{"formula": "SnZn2HgS4", "sg": "P-42m", "xc": "DFT-LDA", "density of states within about 0.4 eV of the Fermi energy [states/eV per atom]": 0.099}
{"formula": "Cu5Ge", "sg": "Cmmm", "xc": "HISS", "density of states within about 0.2 eV of the Fermi energy [states/eV per atom]": 0.233}
{"formula": "Ba2RhPdGa", "sg": "P4/nmm", "case": "(101)-oriented surface, 8.5 Å thin film", "xc": "r2SCAN+SOC", "density of states within about 0.2 eV of the Fermi energy [states/eV per atom]": 0.544}
{"formula": "SrTiPt2Al", "sg": "I-4m2", "case": "germanium substituting for aluminum (Ge_Al), substituted fraction x = 1/5", "xc": "HISS", "density of states within about 0.4 eV of the Fermi energy [states/eV per atom]": 0.600}